DFT results

amorphous InGaZnO4 of low density (5.53 g/cm³), Ga atom (bonded to 4 O; 3.83 Å from the defect) at interstitial H (charge -1; as H on metal; nearest metals In at 1.9 Å, In at 2.0 Å, Zn at 2.2 Å, Ga at 3.2 Å and Zn at 3.3 Å) / r2SCAN (remark: such values missed their lab check; a learned potential made the glass; usually not the lowest form at this charge) / ⁷¹Ga quadrupole coupling constant (C_Q) -12.3 MHz / η (EFG) 0.39